Calculated properties

Q: What does GGA-PBEsol give for thallium antimony ditelluride [R-3m] (remark: doubtful: it includes the strain energy of another functional's geometry)?
A: The ΔEf is -0.17 eV per atom.

Q: What does PBE+D3(BJ) give for GaInS2 [P6_3mc] (biaxial ε∥ = -1.5%, (0001) plane)?
A: The directionally averaged hole effective mass (harmonic mean) is 0.359 m_e, the total energy per atom referenced to zero strain is 4.032 meV/atom and the avg. in-plane stress (+ = tension) is -1.745 GPa.

Q: What does PET-MAD-S 1.6+D3(BJ) (machine-learned potential) give for AlGaCu2O4 [P-3m1] (uniaxially strained by +2% along [0001])?
A: The total energy per atom referenced to zero strain is 6.395 meV/atom and the applied uniaxial stress (σ > 0 for tension) is 9.938 GPa.

Task: estimate the PET-OMat-S (machine-learned potential) result for Ge2SbVO6 [Amm2].
Answer: mean atomic volume 17.0 Å3/atom

Task: estimate the HSE result for lead zirconate titanate 50/50 [R3m].
Answer: calculated smallest valence-to-conduction band gap at the same k-point 4.290 eV

Task: estimate the MS2 result for PdNb2ZrSi4 [Pm] (remark: doubtful: it includes the strain energy of another functional's geometry).
Answer: ΔEf -0.43 eV per atom

Task: estimate the HSE06+D3(BJ) result for PtRhCs4F12 [P-3m1].
Answer: net magnetization 0.06 μB per atom

Task: estimate the PBE+D3(BJ) result for PbSiP2 [R3m] (P = 1 GPa).
Answer: unit-cell edge length a 3.709 Å, length of lattice vector c 24.85 Å, ρ 5.002 g/cm^3, mean nearest-neighbor separation 2.334 Å, shortest Pb nearest-neighbour distance 2.623 Å and maximum first-shell Pb–neighbour separation r_max 2.623 Å

Q: What does LAK give for InK3Cl6 [Fm-3m] (P = 4.5 GPa) (remark: doubtful)?
A: The directionally averaged hole effective mass (harmonic mean) is 1.716 m_e.

Task: estimate the GGA-PBEsol result for ferroelectric LiNbO3 [R3c] (at 6 GPa) (remark: doubtful).
Answer: me* 1.06 m_e

Task: estimate the Stillinger-Weber (force field) result for CdZn5S3Se3 [Cm] (-1.5% biaxial strain in the (001) plane).
Answer: mean atomic volume 21.8 Å3/atom

Q: What does GGA-PBEsol give for a sheet of InS (-0.75% uniaxial strain in its plane, at right angles to a shortest lattice vector)?
A: The ionisation energy is 6.38 eV.